Computed values

We ran LDA on a sulfur substitutional on selenium (next to 3 Mo) in MoSe4Ta (space group P-6m2, No. 187) (1 in 16) (remark: doubtful: it includes the strain energy of another functional's geometry) and found that its substitution energy is -0.70 eV. We ran AM05 on an antimony substitutional on silicon in Ru2Si2Y (space group I4/mmm, No. 139) (1 in 10) (remark: doubtful: it includes the strain energy of another functional's geometry) and found that its substitution energy is 1.33 eV. We ran PBE on a vanadium substitutional on tungsten (site 1 of 3) in ordered W0.375Mo0.625N (space group Cm, No. 8) (1 in 6) and found that its substitution energy is -1.73 eV. We ran r2SCAN on a copper substitutional on mercury in CdHg2Te3 (space group C2, No. 5) (1 in 8) and found that its substitution energy is 0.92 eV. When As substituting for Si (site 1 of 5) in Si5C (space group C2/m) (1 in 20) is calculated with PBE, the substitution energy is 0.13 eV. When a tantalum substitutional on osmium in Li2O6OsPt (space group R-3, No. 148) (1 in 4) is calculated with PET-OMAD-S (machine-learned potential), the substitution energy is -6.15 eV. We ran PBEsol on a phosphorus substitutional on silicon (site 3 of 3) in CSi7 (space group R3, No. 146) (1 in 28) and found that its substitution energy is 0.22 eV. We ran PET-OMat-S (machine-learned potential) on Pb substituting for Ba in BaCaTi2O6 (space group Amm2) (1 in 4) and found that its substitution energy is 3.81 eV. We ran PET-MAD-S 1.6 (machine-learned potential) on an antimony substitutional on tin (site 1 of 2) in CdO6Sn2Zn (space group R3, No. 146) (1 in 8) and found that its substitution energy is 0.74 eV. When a tungsten substitutional on zirconium in ordered Hf0.5Zr0.5N (space group P-1, No. 2) (1 in 8) is calculated with r2SCAN, the substitution energy is 3.91 eV. When an arsenic substitutional on tellurium (site 3 of 4) in Te8Ti3W (space group P-6m2, No. 187) (1 in 32) is calculated with LDA (remark: doubtful: it includes the strain energy of another functional's geometry), the substitution energy is 0.88 eV. When As substituting for S (site 2 of 2) in In2SeS (space group Pm) (1 in 8) is calculated with LDA (remark: doubtful: it includes the strain energy of another functional's geometry), the substitution energy is 1.69 eV. We ran PBE on Ge substituting for Si (9-fold site) in Ta5Si3 (space group Fmmm) (1 in 12) (remark: doubtful: it includes the strain energy of another functional's geometry) and found that its substitution energy is 0.90 eV. We ran PBE on an oxygen substitutional on carbon in rock-salt hafnium carbide (space group Fm-3m, No. 225) (1 in 16) and found that its substitution energy is -4.17 eV. We ran MACE-MPA-0+D3(BJ) (machine-learned potential) on a silver substitutional on zinc in zinc telluride (1 in 16) and found that its substitution energy is 0.99 eV. We ran PET-MAD-S 1.6 (machine-learned potential) on an antimony substitutional on silicon in ordered CoSi0.25Ge0.75 (space group R3, No. 146) (1 in 4) and found that its substitution energy is 2.16 eV.